r²SCAN+U+rVV10 gives Na2FeO4 (111) [Cmcm, orthorhombic] an IP of 6.05 eV.
DFT (r2SCAN) predicts that KInP2 (001) [P2_12_12_1, orthorhombic] has an IP of 2.29 eV.
r²SCAN+U gives α-MnMoO4 (110) an IP of 5.93 eV.
DFT (r2SCAN) gives K2NiF4-type Ca2SiO4 (001) an IP of 4.07 eV.